We ran HSE06 on a (V_N + 2H) defect near the interface of Si₃N₄ on the polar surfaces of Al₀.₂₅Ga₀.₇₅N (1.2 Å on the a-Si₃N₄ side of interface 1, Al₀.₂₅Ga₀.₇₅N(0001) metal face) (remark: one site in one model; the defect moves or rebonds away from this site) and found that its total spin magnetization in charge state +3 is 0.00 μB.
When an Al vacancy near the interface of pseudomorphic Al₀.₂₅Ga₀.₇₅N on GaN(0001) (in Al₀.₂₅Ga₀.₇₅N, 4.2 Å from interface 1 (GaN (0001), Ga face, against Al₀.₂₅Ga₀.₇₅N), 4 N first neighbours) is calculated with HSE06 (remark: one site in one model; the defect moves or rebonds away from this site), the total spin magnetization in charge state +4 is 1 μB, the shortest distance between N atoms on opposite sides of the vacancy, charge state +4 is 1.26 Å and the peak single-atom spin from Hirshfeld population analysis, on N, in the +4 charge state is 0.76 μB.
When the Si dangling bond with one O and two C back-bonds close to the interface between a SiO₂ overlayer and 3C-SiC(001) (0.8 Å into the 3C-SiC from interface 2) is calculated with HSE06 (remark: one site in one model), the total spin magnetization in charge state -1 is 0.00 μB, the closest-neighbor bond length of the Si atom, to O, charge state -1 is 1.729 Å and the atomic charge of Si in the intrinsic atomic orbital basis, charge state -1 is 0.75 e.
We ran HSE06 on a vacant N site with H introduced at the defect near the boundary between Si₃N₄ and (001)-oriented Si (z = 3.7 Å into amorphous Si₃N₄, with z = 0 at interface 1) (remark: one site in one model) and found that its total spin magnetization in charge state -1 is 1 μB, its closest-neighbor bond length of the H atom, to Si, charge state -1 is 1.556 Å, its atomic charge of H in the intrinsic atomic orbital basis, charge state -1 is -0.21 e and its peak single-atom spin from Hirshfeld population analysis, on Si, in the -1 charge state is 0.21 μB.
When N on Si's site with added H near the interface of nitrided SiO2 on Si(001) (z = 2.6 Å into Si, with z = 0 at interface 1) is calculated with HSE06 (remark: one site in one model), the total spin magnetization in charge state -1 is 1 μB and the peak single-atom spin from Hirshfeld population analysis, on Si, in the -1 charge state is 0.37 μB.
When interstitial oxygen near the interface between amorphous SiO₂ and the underlying amorphous InGaZnO₄ (d = 5.1 Å from interface 1 into the a-InGaZnO₄, bonded to 1 O (charge +2), bonded to 1 Ga, 1 In and 1 Zn (charge 0)) is calculated with HSE06 (remark: one site in one model; its depth differs with its charge), the total spin magnetization in charge state +2 is 2 μB, the nearest-neighbor distance of the O atom, to O, charge state +2 is 1.189 Å, the atomic charge of O in the intrinsic atomic orbital basis, charge state +2 is 0.00 e and the peak single-atom spin from Hirshfeld population analysis, on O, in the +2 charge state is 1.04 μB.
We ran HSE06 on interstitial H near the interface of pseudomorphic Si on Si0.75Ge0.25(001) (in Si₀.₇₅Ge₀.₂₅, 4.1 Å from interface 1, bonds to 2 Si in charge state +1, to 1 Si in charge state -1) (remark: one site in one model) and found that its total spin magnetization in charge state 0 is 1 μB, its closest-neighbor bond length of the H atom, to Si, charge state 0 is 1.636 Å, its atomic charge of H in the intrinsic atomic orbital basis, charge state 0 is -0.11 e and its peak single-atom spin from Hirshfeld population analysis, on Si, in the 0 charge state is 0.19 μB.
When the oxygen vacancy (V_O) close to the interface of indium-terminated InP(001) with HfO₂ (0.3 Å into the amorphous HfO2 from interface 1, the upper cation-terminated (001) face of InP against HfO2, at a site bonded to 1 Hf + 2 In) is calculated with HSE06 (remark: one site in one model), the total spin magnetization in charge state 0 is 0.00 μB and the closest Hf···In approach across the vacancy at charge state 0 is 2.86 Å.